| Formula | Case | Method | Remark | Result |
|---|---|---|---|---|
| dissociation of adsorbed Al(CH₂CHCH₂)(CH₃) into adsorbed Al(CH₃) and CH₂CHCH₂ on the Al-terminated NiAl(100) surface | - | optB88-vdW//rev-vdW-DF2 | the same calculation in rev-vdW-DF2 missed its lab check | transition-state energy relative to the adsorbed reactant 0.10 eV |
| monoclinic Ga₂O₃ | vacancy–Al complex (V(O)–Al(Ga)), on the O site with 3 Ga neighbours at a mean 1.91 Å and the Ga site with 6 O neighbours at a mean 2.00 Å, net spin 1 μB at charge +1 and 0 μB at charge 0, in a metastable form at charge 0 | HSE06 + one-dimensional multiphonon theory | one charge is never the lowest (negative U); the pair isn't bound at some charges; the host also self-traps holes; such values missed their lab check badly, and real capture can be far faster | direct nonradiative multiphonon hole capture cross section at T = 300 K, initial charge state 0 2.3e-17 cm²; direct nonradiative multiphonon hole capture cross section at T = 150 K, initial charge state 0 7.8e-18 cm²; direct nonradiative multiphonon hole capture cross section at T = 450 K, initial charge state 0 5.7e-17 cm²; direct multiphonon hole capture coefficient at 300 K for the defect in charge state 0 1.4e-10 cm³/s; apparent activation energy Eσ for hole capture at charge 0, from the cross-section near 300 K 0.05 eV |
| the gas-phase oxidative addition IrH(PF3)3 + CH3OH → IrH2(CH3O)(PF3)3 | - | transition-state theory with Eckart tunneling on ωB97M-V//ωB97X-D3(BJ) | this method missed its lab check on rates; in ωB97M-V at 300 °C it's limited by the product's own Gibbs energy, so only an upper bound; a species has a lower, rearranged form; needs a change of spin, so may be far slower; may be far slower at low pressure; a path in another spin may be far faster; strong spin-orbit coupling is left out; a species is a high-lying triplet, not what would really form | log10 of the singlet-channel high-pressure limiting rate coefficient in cm³ molecule⁻¹ s⁻¹ at 100 °C -50.7; log10 of the singlet-channel high-pressure limiting rate coefficient in cm³ molecule⁻¹ s⁻¹ at 200 °C -42.8; log10 of the singlet-channel high-pressure limiting rate coefficient in cm³ molecule⁻¹ s⁻¹ at 300 °C -37.7; log10 of the singlet-channel high-pressure limiting rate coefficient in cm³ molecule⁻¹ s⁻¹ at 400 °C -34.0 |
| (011̄2) surface of α-AlF₃ at its hexacoordinate site | top Al atom (originally bonded to 6 F) carrying 1 en (en = ethylenediamine), 1.92 nm² cell | r²SCAN+rVV10 | - | Bader charge of the Al atom 2.64 e; Σq_Bader over the ligands 0.11 e; displacement of the Al atom away from the surface -0.08 Å; length of the shortest bond between Al and a surface atom 1.76 Å; residual coordination number of the Al atom to the surface 5 |